Crystal; Case; Functional; Remark; min. Cl-Mo interatomic distance, d_min [Å]; Cl solute Bader net charge [e]; Solute-induced expansion normal to the boundary (relative to the clean boundary) [Å]
Cl at the Σ3 (110) twist grain boundary in bcc Mo; substituting for Mo, 2.37 solute atoms per nm²; r²SCAN; the solute changed the boundary's structure; 2.39; -0.81; 0.01